1. ScRhAl (space group No. 74): r²SCAN resistivity times mean free path along worst axis 18.5 ×10⁻¹⁶ Ω m²